r2SCAN meta-GGA gives Pb2HfNbO6 [No. 107] (external pressure of 5 GPa) a cell volume per atom of 13.5 Å3/atom. PBEsol0 gives Cd2HgS3 [No. 156] a calculated energy band gap of 1.61 eV. GGA-PBEsol gives CuPt-ordered InAlP2 [R3m] (-1.2% biaxial strain in the (0001) plane) a directionally averaged hole effective mass (harmonic mean) of 0.255 m_e, an elastic strain energy of 3.351 meV atom⁻¹ and a mean in-plane normal stress in the tension-positive convention of -1.972 GPa. rigid-ion Morse (force field) gives Ca2ZrTiO6 [No. 99] (remark: doubtful: it relaxed to a cell whose proportions differ from the given one's by over 8%) a Hill-averaged shear modulus GH of 101.4 GPa, a Hill-averaged Young's modulus of 256.2 GPa, a second-order elastic constant C11 of 372.3 GPa, a second-order elastic constant C12 of 80.08 GPa, a second-order elastic constant C13 of 87.52 GPa and a second-order elastic constant C33 of 370.4 GPa. GGA-PBE gives AgAlSeTe [Cc] (-3.6% biaxial strain in the (001) plane, other dimensions held) an average nearest-neighbor distance of 2.494 angstrom, a minimum first-shell distance around Ag of 2.602 angstrom and a longest Ag–X distance (X = first-shell neighbor) of 2.729 angstrom. PBE+D3 gives ordered CdS0.5Se0.5 [No. 156] ((11-20) plane strained biaxially by +3%) a cell volume per atom of 27.4 Å3/atom. HSE03 predicts that NbV3O8 [Cmmm] has a largest local magnetic moment (spin contribution) of 1.122 μB. GGA-PBE predicts that CaGa4O7 [C2/c] (-2% uniaxial strain along [001]) has a calculated lowest direct bandgap of 2.440 eV.